First-principles data

We ran RPBE ΔSCF on r²SCAN+rVV10 geometries on a surface Mo atom (bonded to O and 10 Mo, and to P of the adsorbate; 1.1 Å below the adsorbate-free surface's top heavy atom) beside intact adsorbed PH3 on Mo(110) surface with a 1/2 ML (2×1) oxygen overlayer in threefold sites (surface coverage 0.89 nm⁻²) (remark: its lab check passed, but had no case like this) and found that its Mo 3d5/2 core-electron binding energy (CEBE) from EF on a scale anchored to one measured line is 227.89 eV and its molybdenum 3d5/2 core-electron binding energy shift (ΔCEBE) from the same level in the substrate is 0.00 eV.